Simulation summary

monoclinic hafnium dioxide (P21/c, No. 14), pair made of a substitutional Ba impurity at the Hf site and a substitutional F impurity at the O site | r²SCAN | pairing energy for Ba(Hf)′′ + F(O)• -> (Ba(Hf)–F(O))′ (isolated defects minus complex) 1.00 eV | pairing energy for Ba(Hf)′′ + F(O)′ -> (Ba(Hf)–F(O))′′′ (isolated defects minus complex) 0.92 eV